Simulation summary

r2SCAN gives hexagonal Al₂Cu₃Zr₃ (P6₃/mcm) a Zr 4d orbital occupancy per atom of 3.1, an occupied Zr 4d band center relative to the Fermi level of -1.93 eV, a Cu 3d orbital occupancy per atom of 9.6, an occupied Cu 3d band center relative to the Fermi level of -3.86 eV, an Al 3p orbital occupancy per atom of 2.6 and an occupied Al 3p band center relative to the Fermi level of -3.59 eV.
r²SCAN+rVV10 predicts that orthorhombic C₄H₆AgN₃O₅ (Pnma) has a N 2p orbital occupancy per atom of 3.0, a VBM-referenced center of mass of the occupied N 2p partial DOS of -6.76 eV, a H 1s orbital occupancy per atom of 0.6 and a VBM-referenced center of mass of the occupied H 1s partial DOS of -6.59 eV.
r²SCAN+rVV10 predicts that monoclinic NpDy₂Cs₂S₆ (C2/m) has a Cs 5p orbital occupancy per atom of 6.0, a VBM-referenced center of mass of the occupied Cs 5p partial DOS of -8.12 eV, a Dy 5d orbital occupancy per atom of 1.8, a Np 6d orbital occupancy per atom of 2.3, a Np 5f orbital occupancy per atom of 3.9 and a VBM-referenced center of mass of the occupied Np 5f partial DOS of -0.54 eV.
r²SCAN+rVV10 predicts that orthorhombic InAuMnTe₃ (Cmcm) has an In 5p orbital occupancy per atom of 1.7, a Te 5s orbital occupancy per atom of 1.8, an occupied Te 5s band center relative to the Fermi level of -11.44 eV, a Te 5p orbital occupancy per atom of 4.4 and an occupied Te 5p band center relative to the Fermi level of -2.94 eV.
r2SCAN predicts that monoclinic V₇As₄ (C2/m) has a V 3d orbital occupancy per atom of 4.1, an occupied V 3d band center relative to the Fermi level of -2.20 eV, an As 4s orbital occupancy per atom of 1.5, an occupied As 4s band center relative to the Fermi level of -12.64 eV, an As 4p orbital occupancy per atom of 3.8 and an occupied As 4p band center relative to the Fermi level of -4.88 eV.
r2SCAN predicts that hexagonal Ni₈LaCaB₂ (P6/mmm) has a B 2p orbital occupancy per atom of 2.8 and an occupied B 2p band center relative to the Fermi level of -4.36 eV.
r2SCAN predicts that monoclinic AlNi₃Fe (C2/m) has a Fe 3d orbital occupancy per atom of 6.7, an occupied Fe 3d band center relative to the Fermi level of -3.08 eV, a Ni 3d orbital occupancy per atom of 8.9, an occupied Ni 3d band center relative to the Fermi level of -2.13 eV, an Al 3p orbital occupancy per atom of 2.6 and an occupied Al 3p band center relative to the Fermi level of -4.30 eV.
r2SCAN predicts that hexagonal PbZnYb (P6₃mc) has a Pb 6s orbital occupancy per atom of 1.4, an occupied Pb 6s band center relative to the Fermi level of -9.42 eV, a Pb 6p orbital occupancy per atom of 3.3 and an occupied Pb 6p band center relative to the Fermi level of -2.77 eV.
r2SCAN predicts that NiPaU2S5 (Cmc21) has a Ni 3d orbital occupancy per atom of 8.8, an occupied Ni 3d band center relative to the Fermi level of -1.84 eV, a Pa 6d orbital occupancy per atom of 2.8, a Pa 5f orbital occupancy per atom of 1.8, an occupied Pa 5f band center relative to the Fermi level of -1.49 eV and a U 6d orbital occupancy per atom of 2.2.
r2SCAN gives Y2ScRhGa3Sn2 (Amm2) an Y 4d orbital occupancy per atom of 2.1, an occupied Y 4d band center relative to the Fermi level of -2.68 eV, a Sc 3d orbital occupancy per atom of 1.8, an occupied Sc 3d band center relative to the Fermi level of -2.11 eV, a Rh 4d orbital occupancy per atom of 8.3 and an occupied Rh 4d band center relative to the Fermi level of -3.01 eV.
r2SCAN gives rhombohedral Sn₅Nb₆Sc (R3̄m) a Sn 5p orbital occupancy per atom of 2.8 and an occupied Sn 5p band center relative to the Fermi level of -2.89 eV.
r2SCAN gives orthorhombic Ir₅NiHf₂ (Pbam) a Hf 5d orbital occupancy per atom of 3.1, an occupied Hf 5d band center relative to the Fermi level of -3.30 eV, a Ni 3d orbital occupancy per atom of 8.8, an occupied Ni 3d band center relative to the Fermi level of -1.82 eV, an Ir 5d orbital occupancy per atom of 7.9 and an occupied Ir 5d band center relative to the Fermi level of -3.07 eV.
r2SCAN gives La3CoIn (R-3c) a La 5d orbital occupancy per atom of 2.2, an occupied La 5d band center relative to the Fermi level of -1.71 eV, a La 4f orbital occupancy per atom of 0.2, an occupied La 4f band center relative to the Fermi level of -1.39 eV, a Co 3d orbital occupancy per atom of 7.9 and an occupied Co 3d band center relative to the Fermi level of -2.26 eV.
r2SCAN gives RbKNa2Li12Si4O16 (I4/m) a Rb 4p orbital occupancy per atom of 5.9, a VBM-referenced center of mass of the occupied Rb 4p partial DOS of -9.56 eV, a K 3p orbital occupancy per atom of 5.9, a VBM-referenced center of mass of the occupied K 3p partial DOS of -11.64 eV, a Si 3p orbital occupancy per atom of 0.9 and a VBM-referenced center of mass of the occupied Si 3p partial DOS of -3.45 eV.
r2SCAN predicts that Sc3Ru3AlGe2 (P-62m) has a Ge 4s orbital occupancy per atom of 1.4, an occupied Ge 4s band center relative to the Fermi level of -8.94 eV, a Ge 4p orbital occupancy per atom of 3.1 and an occupied Ge 4p band center relative to the Fermi level of -2.80 eV.
r²SCAN+rVV10 gives rhombohedral Ge₃As₂Se₆ (R3̄m) a Se 4p orbital occupancy per atom of 4.3 and a VBM-referenced center of mass of the occupied Se 4p partial DOS of -3.48 eV.
r2SCAN gives monoclinic AmCs₄O₄ (C2/m) a Cs 5p orbital occupancy per atom of 5.9, a VBM-referenced center of mass of the occupied Cs 5p partial DOS of -9.83 eV, an Am 6d orbital occupancy per atom of 1.4, a VBM-referenced center of mass of the occupied Am 6d partial DOS of -3.21 eV, an Am 5f orbital occupancy per atom of 5.9 and a VBM-referenced center of mass of the occupied Am 5f partial DOS of -1.52 eV.
r2SCAN gives tetragonal Ga₃CuPd₄Ba₂ (P4̄m2) a Ga 4s orbital occupancy per atom of 1.4, an occupied Ga 4s band center relative to the Fermi level of -6.32 eV, a Ga 4p orbital occupancy per atom of 2.2 and an occupied Ga 4p band center relative to the Fermi level of -2.63 eV.
r2SCAN gives Sn2Ta2O7 (Fd-3m) a Sn 5s orbital occupancy per atom of 1.8, a VBM-referenced center of mass of the occupied Sn 5s partial DOS of -4.44 eV, a Sn 5p orbital occupancy per atom of 0.9, a VBM-referenced center of mass of the occupied Sn 5p partial DOS of -4.71 eV, a Ta 5d orbital occupancy per atom of 2.3 and a VBM-referenced center of mass of the occupied Ta 5d partial DOS of -6.09 eV.
r2SCAN predicts that CuAuGa2S4 (I-4) has a Ga 4p orbital occupancy per atom of 1.7, a S 3p orbital occupancy per atom of 4.7 and a VBM-referenced center of mass of the occupied S 3p partial DOS of -4.18 eV.
r2SCAN predicts that Hf5MoZn4 (P4/mmm) has a Hf 5d orbital occupancy per atom of 3.4, an occupied Hf 5d band center relative to the Fermi level of -1.84 eV, a Mo 4d orbital occupancy per atom of 5.5, an occupied Mo 4d band center relative to the Fermi level of -1.62 eV, a Zn 3d orbital occupancy per atom of 9.9 and an occupied Zn 3d band center relative to the Fermi level of -7.27 eV.
r2SCAN predicts that rhombohedral Sc₈As₃PS₃ (R3̄m) has a Sc 3d orbital occupancy per atom of 1.9, an occupied Sc 3d band center relative to the Fermi level of -2.94 eV, an As 4s orbital occupancy per atom of 1.6, an occupied As 4s band center relative to the Fermi level of -11.51 eV, an As 4p orbital occupancy per atom of 4.1 and an occupied As 4p band center relative to the Fermi level of -3.33 eV.
r2SCAN gives Ti5CuGa4 (P4/mmm) a Ga 4p orbital occupancy per atom of 2.4 and an occupied Ga 4p band center relative to the Fermi level of -3.29 eV.
r²SCAN+rVV10 predicts that monoclinic ScCsGeS₄ (P2₁/m) has a Cs 5p orbital occupancy per atom of 6.0, a VBM-referenced center of mass of the occupied Cs 5p partial DOS of -7.92 eV, a Sc 3d orbital occupancy per atom of 1.5, a Ge 4s orbital occupancy per atom of 1.2, a VBM-referenced center of mass of the occupied Ge 4s partial DOS of -10.20 eV and a Ge 4p orbital occupancy per atom of 2.2.
r2SCAN predicts that Nb14ZnSn (P4/mmm) has a Nb 4d orbital occupancy per atom of 4.3, an occupied Nb 4d band center relative to the Fermi level of -1.77 eV, a Zn 3d orbital occupancy per atom of 9.9, an occupied Zn 3d band center relative to the Fermi level of -7.02 eV, a Sn 5s orbital occupancy per atom of 1.2 and an occupied Sn 5s band center relative to the Fermi level of -8.53 eV.
r²SCAN+rVV10 gives triclinic C₁₄H₁₁BrClNO (P1̄) a C 2p orbital occupancy per atom of 2.8, a VBM-referenced center of mass of the occupied C 2p partial DOS of -5.10 eV, a H 1s orbital occupancy per atom of 0.7, a VBM-referenced center of mass of the occupied H 1s partial DOS of -5.96 eV, an O 2p orbital occupancy per atom of 4.6 and a VBM-referenced center of mass of the occupied O 2p partial DOS of -5.04 eV.
r2SCAN predicts that Sr3BiGaO6 (P21/c) has a Bi 6s orbital occupancy per atom of 1.6, a VBM-referenced center of mass of the occupied Bi 6s partial DOS of -9.03 eV, a Bi 6p orbital occupancy per atom of 1.6, a VBM-referenced center of mass of the occupied Bi 6p partial DOS of -3.71 eV, a Ga 4s orbital occupancy per atom of 0.5 and a VBM-referenced center of mass of the occupied Ga 4s partial DOS of -6.43 eV.
r²SCAN+rVV10 predicts that triclinic C₁₂H₁₂Br₃N₂Sb (P1̄) has a Sb 5s orbital occupancy per atom of 1.9, a VBM-referenced center of mass of the occupied Sb 5s partial DOS of -7.39 eV, a Sb 5p orbital occupancy per atom of 1.8, a VBM-referenced center of mass of the occupied Sb 5p partial DOS of -3.62 eV, a Br 4p orbital occupancy per atom of 5.4 and a VBM-referenced center of mass of the occupied Br 4p partial DOS of -1.85 eV.
r2SCAN predicts that tetragonal InLaLi₂O₄ (I4̄2m) has an In 5p orbital occupancy per atom of 0.8, a VBM-referenced center of mass of the occupied In 5p partial DOS of -2.19 eV, an O 2p orbital occupancy per atom of 5.0 and a VBM-referenced center of mass of the occupied O 2p partial DOS of -1.22 eV.
r2SCAN predicts that tetragonal IrRb₄O₅ (I4) has a Rb 4p orbital occupancy per atom of 5.9, a VBM-referenced center of mass of the occupied Rb 4p partial DOS of -10.81 eV, an Ir 5d orbital occupancy per atom of 6.2, a VBM-referenced center of mass of the occupied Ir 5d partial DOS of -4.95 eV, an O 2p orbital occupancy per atom of 5.0 and a VBM-referenced center of mass of the occupied O 2p partial DOS of -2.70 eV.
r2SCAN gives Na2Al(CO3)(PO4) (P21/m) an O 2p orbital occupancy per atom of 5.0 and a VBM-referenced center of mass of the occupied O 2p partial DOS of -2.89 eV.
r²SCAN+U gives monoclinic Pu₂Cl₃F (C2/m) a F 2p orbital occupancy per atom of 5.5 and an occupied F 2p band center relative to the Fermi level of -8.18 eV.